Computed values

[HSE06+D3(BJ)] C8H12 (space group #15): calculated band gap = 7.14 eV
[r²SCAN] ZrVO4 (space group P2/c), spins ferromagnetic: calculated band gap = 0.28 eV
[r2SCAN0] BeRuSi (space group #107): calculated band gap = 1.33 eV
[LDA] TiSnO4 (space group #119): calculated band gap = 2.36 eV
[r²SCAN] In6AlP3As4 (space group R3m): calculated band gap = 0.00 eV
[PBEsol] Pb4Sn3Se2Te5 (space group #160), (0001) plane strained biaxially by -0.75% (remark: doubtful: the gap is so narrow that the bands may be crossed or inverted): calculated band gap = 0.07 eV
[evGW0@PBEsol] YSiO (space group #166): calculated band gap = 1.13 eV
[HSE06+D3] C4Cl3CoO4Sn (space group #146): calculated band gap = 4.46 eV